AM05 run on AgIn2BiI6 (R3, no. 146) finished: harmonic mean of the directional hole effective masses = 1.615 m_0, G_Hill = 2.98 GPa, Hill-averaged Young's modulus = 8.57 GPa, elastic stiffness c11 = 29.72 GPa, elastic stiffness c12 = 25.21 GPa
r2SCAN run on TiSiO4 (Pmc21) finished: harmonic mean of the directional hole effective masses = 3.628 m_0